Ca2HgBr6 (space group C2/m), nanosheet, layer count 3 by HSE06+D3(BJ) → electron affinity 4.68 eV
PtGaAl4 (space group Fddd), neutral Al_Ga, vs. pure elements, 24 atoms/cell by DFT (r2SCAN) → defect formation energy 0.65 eV
Fe3Co2Pd (space group P4/mmm), (110) facet, thickness t = 5.8 Å by DFT (r2SCAN) → surface energy 2.28 J/m2
ScZr8, (001) surface slab, thickness ≈ 9 Å, Lu substituted for the outermost Sc by hybrid DFT (HSE06) → work function 3.76 eV